At the r²SCAN level, Li4HF3 in #221 shows a unit cell dimension a of 3.998 Å, a density ρ of 2.228 g/cm^3 and a mean nearest-neighbour distance of 1.999 Å.

At the r²SCAN level, Rb4AuI3 in #65 (4 GPa) shows a unit cell dimension a of 9.581 Å, a cell parameter along the b axis of 13.61 Å, a unit-cell parameter c of 4.831 Å, a density ρ of 4.850 g/cm^3, a mean nearest-neighbour distance of 3.357 Å and a shortest bond length from Au to its first coordination sphere of 3.309 Å.